AuAl (Cmmm, #65) was studied in GGA-PBEsol, where its calculated density equals 11.22 g/cm3, its avg. NN distance r_NN equals 2.657 Å, its unit-cell parameter a equals 4.488 Å, its unit-cell edge length b equals 5.190 Å, its c lattice constant equals 2.846 Å and its Al-site bond length averaged over the 12 nearest neighbours equals 2.918 Å. Measurements on AuAl (distorted MnP (B31) type, P21/m) find a density of 11 g/cm³ (X-ray density, Guinier X-ray diffraction).
Within GGA-PBEsol, Cd₈Cu (C2/m, #12) is found to have a calculated density of 8.822 g/cm3, an avg. NN distance r_NN of 2.804 Å, a unit-cell parameter a of 11.68 Å, a unit-cell edge length b of 2.991 Å, a c lattice constant of 11.78 Å and a conventional unit cell angle β of 118.3 degrees.
Within r²SCAN, HfIr₈ (I4/mmm, #139) is found to have a calculated density of 21.38 g/cm3, an avg. NN distance r_NN of 2.733 Å, a unit-cell parameter a of 8.272 Å, a c lattice constant of 3.897 Å and a Hf-site bond length averaged over the 12 nearest neighbours of 2.769 Å.
Ti4AlC2O (P-6m2) was studied in r²SCAN, where its calculated density equals 4.526 g/cm3, its avg. NN distance r_NN equals 2.208 Å, its unit-cell parameter a equals 3.019 Å, its c lattice constant equals 12.02 Å and its Al-site bond length averaged over the 12 nearest neighbours equals 2.942 Å.
Within GGA-PBEsol, PbCrF₆ (R3̄, #148) is found to have a calculated density of 5.087 g/cm3, an avg. NN distance r_NN of 1.904 Å, a unit-cell parameter a of 5.351 Å, a c lattice constant of 14.74 Å and a Cr-site bond length averaged over the 6 nearest neighbours of 1.826 Å.
Within r2SCAN+D3(BJ), XeCl₄ (I4/m, #87) (at p = 4 GPa) is found to have a calculated density of 3.338 g/cm3, an avg. NN distance r_NN of 2.291 Å and a mean first-shell distance at the Cl site of 1.984 Å.
Within r²SCAN, MgGeSbAs (Ama2, #40) (C2 ordered phase, 58% dissimilar pairs) is found to have a calculated density of 4.329 g/cm3, an avg. NN distance r_NN of 2.539 Å, a unit-cell parameter a of 8.750 Å, a unit-cell edge length b of 8.669 Å and a c lattice constant of 11.88 Å.
Bi₄SSeTe₄ (R3m, #160) was studied in r2SCAN+rVV10, where its calculated density equals 7.476 g/cm3, its avg. NN distance r_NN equals 3.025 Å, its unit-cell parameter a equals 4.288 Å, its c lattice constant equals 60.97 Å and its Bi-site bond length averaged over the 6 nearest neighbours equals 3.066 Å.
HfTi₂Cr₂N₅ (R3̄m, #166) was studied in r²SCAN (remark: not the ground state), where its calculated density equals 7.673 g/cm3, its avg. NN distance r_NN equals 2.109 Å, its unit-cell parameter a equals 3.046 Å, its c lattice constant equals 36.21 Å and its Cr-site bond length averaged over the 6 nearest neighbours equals 2.099 Å.
Within GGA-PBEsol, CoTe₅ (Cmmm, #65) is found to have a calculated density of 7.057 g/cm3, an avg. NN distance r_NN of 2.759 Å, a unit-cell parameter a of 3.878 Å, a unit-cell edge length b of 14.40 Å, a c lattice constant of 5.874 Å and a Co-site bond length averaged over the 6 nearest neighbours of 2.662 Å.
Ni2CoAl4 (R-3m) was studied in r²SCAN, where its calculated density equals 4.686 g/cm3, its avg. NN distance r_NN equals 2.352 Å, its unit-cell parameter a equals 3.887 Å, its c lattice constant equals 23.10 Å and its Co-site bond length averaged over the 8 nearest neighbours equals 2.423 Å.
Within GGA-PBEsol, Ti5MoFe6 (Immm) is found to have a calculated density of 7.436 g/cm3, an avg. NN distance r_NN of 2.526 Å, a unit-cell parameter a of 4.135 Å, a unit-cell edge length b of 5.841 Å, a c lattice constant of 12.39 Å and a Mo-site bond length averaged over the 8 nearest neighbours of 2.527 Å.